Computed values

formula  space group  case  functional  result
TiMoS2Te2  P-6m2  +2.25% biaxial strain in the (0001) plane  r2SCAN+rVV10  near-Fermi-level density of states (DOS, window half-width ≈ 0.2 eV) 0.542 states/eV per atom; spin polarization ratio near the Fermi energy 48.12 %; maximum site-projected spin moment 0.187 Bohr magnetons
La₅Bi₃  P6₃/mcm  -  DFT-LDA  near-Fermi-level density of states (DOS, window half-width ≈ 0.4 eV) 0.984 states/eV per atom
TiIrCo4  F-43m  +2.4% uniaxial strain along [001], other dimensions held  PET-OMat-S (machine-learned potential)  elastic strain energy 6.583 meV atom⁻¹; axial stress under uniaxial loading (tensile positive) 7.016 GPa
LaAuO₂  Pnnm  +1.5% isotropic strain within the (010) plane  HSE06 hybrid DFT  distance from Au to its farthest first-shell neighbor 2.001 Å; strain component in the direction normal to (010) -0.996 %